Simulation summary

r2SCAN meta-GGA gives BiCuPd4 (C2/m) a real part of the dielectric constant at a wavelength of 633 nm of -7.1 and an ε2 at 633 nm of 18.
r²SCAN+rVV10 gives AgBa2Bi3Pt4 (P-4m2) a n(Bi 6s) per atom summed over filled states of 1.8, a centre of gravity of the occupied Bi 6s states with respect to the Fermi energy of -11.38 eV, a n(Bi 6p) per atom summed over filled states of 3.6 and a centre of gravity of the occupied Bi 6p states with respect to the Fermi energy of -3.49 eV.
r2SCAN meta-GGA gives As4GeNi (P2_1/c) a g(EF) of 0.25 per eV per atom.
r²SCAN+rVV10 predicts that C16H8F6O6S2 (P-1) has a n(S 3p) per atom summed over filled states of 1.3, an occupied S 3p band center relative to the valence band maximum of -8.24 eV, a n(F 2p) per atom summed over filled states of 4.9 and an occupied F 2p band center relative to the valence band maximum of -7.59 eV.
r2SCAN meta-GGA gives CuHf2Rh (P4/mmm) an average volume per atom of 17.0 Å³/atom.
r2SCAN meta-GGA predicts that TiPtZn (Cmcm) has a CIE L* of 78, a CIELAB a* of -1, a CIELAB b* of 5 and a C* of 5.
r²SCAN+rVV10 gives C8H14S4 (P-1) an electron effective mass at 22° from the normal to the bc plane of 1.7 m0, an effective mass mn* for electrons 14° away from the c axis of 2.4 m0 and an electron effective mass at 2° from the normal to the ac plane of 49 m0.
r²SCAN+rVV10 gives AgCuSb2Sr (I-4m2) a minimum Ag–Sb interatomic distance of 2.72 Å, a minimum Cu–Sb interatomic distance of 2.72 Å and a minimum Sr–Sb interatomic distance of 3.54 Å.
HSE06 hybrid DFT gives As2Ca4S (I-42d) a theoretical Eg^dir of 2.37 eV and a theoretical SOC-corrected band gap of 2.30 eV.
r2SCAN meta-GGA gives Cu8HfIn3 (R3m) a g(EF) of 0.24 per eV per atom.
r2SCAN meta-GGA gives PtScSn (P-62c) a mean atoms-in-molecules (AIM) basin volume for Sc of 11.2 Å³, a mean atoms-in-molecules (AIM) basin volume for Pt of 26.0 Å³ and a mean atoms-in-molecules (AIM) basin volume for Sn of 21.2 Å³.
r²SCAN shifted to the HSE06 gap predicts that LaPO4 (P21/c) has a direct-transition absorption onset at α = 1 × 10⁴ cm⁻¹ of 7.69 eV, a theoretical absorption threshold measured from the band-gap energy of 0.20 eV, a direct-transition absorption onset at α = 10 × 10⁴ cm⁻¹ of 7.89 eV, a direct optical absorption coefficient α at λ = 589 nm of 0.00 per μm and a η_max of an ideal 0.5 μm thick solar cell (direct transitions only) of 0.0 %.
r2SCAN meta-GGA gives KO6Os2 (P-1) a g(EF) of 0.28 per eV per atom.
r²SCAN+U gives Cr2F6OV2 (Fd-3m) a mean atoms-in-molecules (AIM) basin volume for Cr of 11.1 Å³, a mean atoms-in-molecules (AIM) basin volume for V of 10.3 Å³, a mean atoms-in-molecules (AIM) basin volume for O of 15.6 Å³ and a mean atoms-in-molecules (AIM) basin volume for F of 12.0 Å³.
r²SCAN+rVV10 shifted to the HSE06 gap predicts that Cl6K2NaSc (P2_1/c) has a direct-transition absorption onset at α = 1 × 10⁴ cm⁻¹ of 5.82 eV, a theoretical absorption threshold measured from the band-gap energy of 0.05 eV, a direct-transition absorption onset at α = 10 × 10⁴ cm⁻¹ of 5.90 eV, a direct optical absorption coefficient α at λ = 589 nm of 0.00 per μm and a η_max of an ideal 0.5 μm thick solar cell (direct transitions only) of 0.0 %.
r²SCAN+U predicts that Br6HgIn2Np (R3) has a total magnetic moment per atom of 0.00 μB/atom.
r²SCAN shifted to the HSE06 gap gives CFK3O3 (R-3c) a direct-transition absorption onset at α = 1 × 10⁴ cm⁻¹ of 7.29 eV, a theoretical absorption threshold measured from the band-gap energy of 1.41 eV, a direct-transition absorption onset at α = 10 × 10⁴ cm⁻¹ of 8.49 eV, a direct optical absorption coefficient α at λ = 589 nm of 0.00 per μm and a η_max of an ideal 0.5 μm thick solar cell (direct transitions only) of 0.0 %.
r²SCAN+U+rVV10 predicts that AgBr6CsMo (C2) has a b-axis hole effective mass of 4.1 m0 and a valence-band hole effective mass at an angle of 3° to the reciprocal axis a* of 15 m0.
r²SCAN+rVV10 gives CoPt2Te6 (C2/m) a g(EF) of 0.33 per eV per atom.
r2SCAN meta-GGA predicts that Fe2GeLaN (Cmcm) has a mean atoms-in-molecules (AIM) basin volume for La of 19.3 Å³, a mean atoms-in-molecules (AIM) basin volume for Fe of 12.8 Å³, a mean atoms-in-molecules (AIM) basin volume for Ge of 19.6 Å³ and a mean atoms-in-molecules (AIM) basin volume for N of 13.2 Å³.
r2SCAN meta-GGA predicts that AgRhZn2 (P4/mmm) has a mean Bader charge on rhodium atoms of -0.58 e, a mean Bader charge on silver atoms of -0.21 e and a mean Bader charge on zinc atoms of 0.39 e.
r2SCAN meta-GGA predicts that Ag2EuSi2 (I4/mmm) has a g(EF) of 0.44 per eV per atom.
r²SCAN+rVV10 predicts that C10H13ClN2O4S (C2/m) has an electron effective mass of 7.20 m0.
r2SCAN meta-GGA predicts that FeRh2Ta (P4/mmm) has a DOS(EF) (with SOC) of 0.42 per eV per atom and a cohesion energy calculated with SO coupling of 6.12 eV per atom.